DFT results

DFT (r2SCAN) predicts that SrFe2Si2O8 (P-3) has a largest local magnetic moment (spin contribution) of 4.080 Bohr magnetons.
DFT (r2SCAN) predicts that Ge11Si3 (Cm) has an a of 13.17 Å, a lattice constant b of 3.973 Å, a c lattice constant of 11.91 Å, a ρ of 4.727 g cm⁻³, a mean NN distance of 2.416 Å and a β angle of the conventional unit cell of 95.76 deg.
DFT-PBEsol predicts that the gadolinium gallium aluminum oxide GdGa2AlO6 (Cm) has a largest local magnetic moment (spin contribution) of 6.777 Bohr magnetons.
In experiments on unstrained SiO2 (quartz, P3121), the refractive index is 1.555 (average index). In experiments on unstrained SiO2 (α-quartz, P3121), the electronic permittivity is 2.4. DFT-PBEsol gives α-quartz SiO2 (P3221) (under uniaxial strain of +3% in the [1-100] direction) a lowest zone-center optical phonon frequency (negative if imaginary) of 101.2 cm-1, a mean high-frequency relative permittivity of 2.450 and a long-wavelength index of refraction (isotropic average) of 1.565.